First-principles data

We ran r²SCAN on InGa6P4Sb3 (Cm, #8) (+1% [010] uniaxial strain) and found that its median photon energy hν for optical transitions is 3.805 eV, its energy difference ΔE with respect to the unstrained lattice is 0.733 meV per atom and its axial stress under uniaxial loading (tensile positive) is 1.039 GPa.
When ordered GeS0.2Te0.8 (R-3m, #166) is calculated with PBEsol, the median photon energy hν for optical transitions is 1.202 eV.
We ran PBEsol on β-MoSi2 (P6422, #181) and found that its median photon energy hν for optical transitions is 3.001 eV.
When Ca3CdO4 (Pmmm) is calculated with mBJ, the median photon energy hν for optical transitions is 9.634 eV.
We ran r²SCAN on AgHg2InS4 (Cm, #8) and found that its median photon energy hν for optical transitions is 4.008 eV.
We ran rev-vdW-DF2 on PtZr2S3Se3 (R3, #146) (same cell size and shape as HfZr2S3Se3) and found that its median photon energy hν for optical transitions is 2.514 eV.
We ran PBEsol on Mg2LaTaO6 (R-3, #148) and found that its median photon energy hν for optical transitions is 8.091 eV.
We ran r2SCAN+D3(BJ) on Ta3SBr7 (Cm, #8) (-1.5% [010] uniaxial strain) and found that its median photon energy hν for optical transitions is 5.336 eV, its energy difference ΔE with respect to the unstrained lattice is 1.960 meV per atom and its axial stress under uniaxial loading (tensile positive) is -1.639 GPa.
When NaLiGeTeO6 (R3, #146) is calculated with r²SCAN, the median photon energy hν for optical transitions is 10.59 eV.
We ran TASK on RuAl2 (I4/mmm, #139) (remark: doubtful: so small a gap may close between the k-points) and found that its median photon energy hν for optical transitions is 3.671 eV.
We ran revTPSS on Ag3TiF7 (R3m) and found that its median photon energy hν for optical transitions is 6.719 eV.
We ran r²SCAN on CuPN2 (I-42d, #122) ((001) biaxial strain, ε = -2.4%) and found that its median photon energy hν for optical transitions is 8.453 eV, its energy difference ΔE with respect to the unstrained lattice is 11.06 meV per atom and its average in-plane normal stress (+ tensile, − compressive) is -7.664 GPa.